Computed values

When Co2Al2GaSi (Imma) is calculated with DFT (LDA) (remark: doubtful: it includes the strain energy of another functional's geometry), the ΔH_f is -0.44 eV atom⁻¹.

We ran r²SCAN+D3(BJ) on S2Se4Zr3 (P-3m1) (+2% biaxial strain parallel to (0001)) and found that its strain perpendicular to the (0001) plane is -0.951 %.

We ran SevenNet-l3i5 (machine-learned potential) on Cs3Ag2Cl (cesium silver chloride) (P4/mmm) and found that its ΔH_f is -0.57 eV atom⁻¹.

When CaRuAs (calcium ruthenium arsenide) (P-6m2) is calculated with DFT-PBEsol, the ΔH_f is -0.44 eV atom⁻¹.